DFT results

Ti2NbTe6 [C2/m, #12] was studied in r²SCAN+rVV10, where its energy of formation equals -0.7 eV/atom.

ScMg5Ga6 [Immm] was studied in DFT (r2SCAN), where its energy of formation equals -0.2 eV/atom.

Within r²SCAN+rVV10, CsPuSe2 [R-3m, #166] is found to have an energy of formation of -1.8 eV/atom.

MgHfNi4 [F-43m] was studied in DFT (r2SCAN), where its energy of formation equals -0.4 eV/atom.